crystal, system, method, remark, result
added rhodium atom in amorphous SiOₓ at x = 1.5, "charge state +3, ground-state site in each structural model, averaged over models", r2SCAN meta-GGA, the glass is a bond-switching model, net spin moment 0.0 μB
(101)-oriented alpha-cristobalite SiO2 with 4.9 Q3 Si-OH surface sites per nm², "band of the bend of OH bonded to Si (mixed with the Si-O stretch of OH bonded to Si; motion of the slab's own bonds; the 3rd highest in wavenumber of 3 such; one mode per cell) at the reacting site after the step O-Ru(C5H5)(CO)2* + H2O → O-Ru(OH)(CO)2* + CpH (earlier: RuCpEt(CO)2 binds at O-H and loses Et as C2H6), lateral cell size 1.6 nm²", rev-vdW-DF2, not checked against measurements; the product may have lower forms, "infrared intensity (per cell, field normal to the surface) 27 km/mol"